DFT results

Compound, Space group, Case, Functional, Remark, Result
amorphous In-Zn oxide (In:Zn = 1:1), -, "O atom (bonded to 2 In and 1 Zn; to 3 In and 1 Zn without the defect; 2.55 Å from the defect) at an O vacancy (charge +2; the missing O was bonded to 3 In and 2 Zn; nearest metals In at 2.0 Å, In at 2.4 Å, Zn at 2.5 Å, Zn at 2.7 Å and In at 2.7 Å)", r²SCAN, "not checked against measurements; a learned potential made the glass; without the cell's charged background, about 0.2 eV higher per unit of positive charge; with the core hole its sign may differ", initial-state O 1s binding-energy shift (relative to its element's mean in the defect-free film) -0.81 eV; initial-state O 1s binding-energy shift (relative to the same atom without the defect) -0.14 eV
gas-phase dissociative ionization e⁻ + acac → CH3C(O)CHCO⁺ + CH3 + 2 e⁻, -, parent molecule: the neutral radical of the acetylacetonato ligand, B2GP-PLYP-D3(BJ)//ωB97X-D3(BJ), not checked against measurements, thermochemical threshold energy at 0 K 10.59 eV
gas-phase dissociative ionization e⁻ + Ru(acac)(CO) → Ru(CO)⁺ + acac + 2 e⁻, -, acac: acetylacetonato, PBE0-D3(BJ)//ωB97X-D3(BJ), not checked against measurements, thermochemical threshold energy at 0 K 11.34 eV
bismuth-doped GaAs (F-43m) with a dopant concentration of 3.4×10²⁰ atoms/cm³ (1.56% of the arsenic replaced), -, "periodic array of neutral dopants, at the undoped r2SCAN lattice, no spin-orbit coupling", LAK on r²SCAN geometries, not checked against measurements, "dopant scattering potential for electrons (rms matrix element times cell volume, between states 0.96 Å⁻¹ apart and 0.43 eV from the band edge) 40 eV Å³"
"Hf0.5Zr0.5O2:Mg (Pca2₁, 3.12% cation-site substitution, 1.56% of O sites vacant for charge balance)", -, "(111) film at -3% biaxial strain, one quasi-random Zr16Hf15MgO63 cell", r²SCAN+rVV10, -, volume per cation site 32.43 Å³; mean polar displacement of the anions from their fluorite sites 0.285 Å; mean in-plane stress (positive if tensile) -12.4 GPa
nickel disilicide, "Fm-3m, #225", 0.2 at.% excess Si, RPBE + dilute-defect thermodynamics, the same calculation in r2SCAN missed its lab check on diffusion in compounds; which defect holds an off-stoichiometry is unsure, "effective activation energy at 300 °C of diffusion by the Ni vacancy, formation plus migration 1.94 eV; effective activation energy at 300 °C of diffusion by the Si vacancy, formation plus migration 2.24 eV; effective activation energy at 300 °C of diffusion by the Ni antisite-vacancy pair, formation plus migration 4.41 eV; effective activation energy at 300 °C of diffusion by the divacancy, formation plus migration 2.33 eV; effective activation energy at 300 °C of diffusion by the Ni interstitial, formation plus migration 4.27 eV; effective activation energy at 300 °C of diffusion by the Si interstitial, formation plus migration 3.50 eV"
Σ61 (11 1 0)[001] symmetric tilt grain boundary in bcc Mo, -, -, PBEsol, the same calculation in r2SCAN missed its lab check; may depend on the cell's size, grain boundary energy 1.374 J/m²
polar Pca2₁ Hf0.5Zr0.5O2 with cation-site fractions of 12.5% In and 12.5% Nb, -, "stress-free, one quasi-random Hf12Zr12In4Nb4O64 cell, single domain, axis 1 the long one and 3 along the polarization as counted from fluorite", r²SCAN, not checked against measurements, piezoelectric constant e33 -1.73 C/m²; piezoelectric constant e31 -3.11 C/m²; piezoelectric constant e32 -1.99 C/m²; piezoelectric constant e15 -0.49 C/m²; piezoelectric constant e24 0.66 C/m²
Si_2O≡Si dangling bond near the Si(001)/HfSiO4 interface, -, "0.7 Å into the Si from interface 1, the upper (001) face of Si against HfSiO4, Fermi level at the VBM of Si, against H2 molecules", r²SCAN, one site in one model; not checked against measurements, formation energy from the H-passivated site (charge +1) 1.18 eV; formation energy from the H-passivated site (charge 0) 1.23 eV; formation energy from the H-passivated site (charge -1) 2.03 eV
gas-phase oxidative addition of HI to Pt(CH2CHCH2)2 to form PtH(CH2CHCH2)2I, -, -, PBE0-D3(BJ)//ωB97X-D3(BJ), the same calculation in ωB97M-V missed its lab check on activation energies, "activation enthalpy at 298 K (from separated reactants, singlet path) 11.8 kJ/mol"
Si4O5N2/Si(001) interface with a nearby nitrogen vacancy, -, "1.9 Å into the amorphous Si4O5N2 from interface 2, at a site bonded to 3 Si", TASK, one site in one model; the defect moves or rebonds away from this site; a lower state of another sort isn't counted; the same calculation in HSE06 missed its lab check, effective correlation energy U (charge 0) -0.14 eV
low-cristobalite SiO2(101) with 4.9 single silanol groups per square nanometre, -, "reaction O-AlMe2* + H2O → O-AlMe(OH)* + CH4 (co-reactant's ligand exchange; following O-H* + AlMe3 → O-AlMe2* + CH4; the grafted Al is bonded to one O and one OH of the surface), 1.63 nm² cell", rev-vdW-DF2//r²SCAN+rVV10, not checked against measurements; includes a rearrangement after desorption, desorption energy of the gaseous product -0.29 eV
diamond cubic silicon, -, "Sn on a lattice site paired with Zn on a lattice site, charge -1, spin 1/2, about C3v symmetry", HSE06, -, net spin on all the Si atoms 0.54 electrons; net spin on all the Sn atoms 0.31 electrons; net spin on all the Zn atoms 0.15 electrons
bare (111) face of copper, -, "bis(ethylcyclopentadienyl)ruthenium adsorbed on a full inhibitor layer of iodoethane (bound by EtI → C2H5* + I*; 2.7 per nm²), 1.48 nm² cell", r²SCAN+rVV10, not checked against measurements, molecular adsorption energy (negative if bound) -0.73 eV
the aqueous equilibrium [Cu(NO3)(H2O)5]⁺ + NO3⁻ ⇌ [Cu(NO3)2(H2O)4] + H2O, -, "ligand, in any protonation state: nitrate", PBE0-D3(BJ)/SMD//B3LYP-D4 with no outer waters, the same calculation in ωB97M-V/SMD missed its lab check; the method's mean absolute error on like measurements is 8.8 log units, log10 of the binding constant at 25 °C 1.0
wurtzite gallium nitride, -, "substitutional Re impurity at the Ga site, in its lowest form at each charge", HSE06, not checked against measurements, transition level above the valence band top at a hydrostatic volume change of -1.5% (+2/+1) 1.987 eV; transition level above the valence band top at a hydrostatic volume change of +1.5% (+2/+1) 2.036 eV; transition level above the valence band top at -2% biaxial strain in the (001) plane (+2/+1) 1.927 eV; transition level above the valence band top at +2% biaxial strain in the (001) plane (+2/+1) 1.966 eV; transition level above the valence band top at -1% strain under uniaxial stress along [100] in the most favourable orientation (+2/+1) 1.953 eV; transition level above the valence band top at +1% strain under uniaxial stress along [100] in the most favourable orientation (+2/+1) 1.982 eV